With r²SCAN, we obtain for Sc2IrO6 (space group P42/mnm) an average DOS within approximately ±0.4 eV of the Fermi level of 0.586 states/eV per atom.

Calculations on Ge substituting for B in Ag2B2MnO6 (space group R-3) (1 in 8) with PBEsol (remark: doubtful: two programs disagree under PBEsol) yield a largest local magnetic moment (spin contribution) of 3.622 μ_B.

With TM, we obtain for SrPtAs (strontium platinum arsenide) (space group I4_1md) an average DOS within approximately ±0.2 eV of the Fermi level of 0.389 states/eV per atom.

With r2SCAN+D3(BJ), we obtain for a neutral Hg vacancy (V_Hg) (site 1 of 2) in Cd3Hg3Zn2Se8 (cadmium mercury zinc selenide) (space group Cmm2) (32-site supercell, all Δμ = 0 relative to the elemental phases) (remark: doubtful: it includes the strain energy of another functional's geometry) a ΔEf of 2.56 eV.

With revTPSS, we obtain for a Pb-for-Sn substitution (Pb_Sn) in BaB2SnO6 (space group R-3) (1-in-4 replacement) (remark: doubtful: it includes the strain energy of another functional's geometry) an energy of substitution of 2.80 eV.

Calculations on the (001) facet of CaNi4Si2 (calcium nickel silicide) (space group P4_2/mnm) (thickness t = 5.4 Å) with r²SCAN yield an average DOS within approximately ±0.2 eV of the Fermi level of 0.474 states/eV per atom.

Calculations on Nb24Te7Br (space group R3) (close pair) with PBEsol (remark: doubtful) yield a pair interaction energy (negative = attractive) of 0.005 eV.

With PBEsol, we obtain for PtCuAl4 (space group C2/m) (remark: doubtful) an average DOS within approximately ±0.4 eV of the Fermi level of 0.324 states/eV per atom.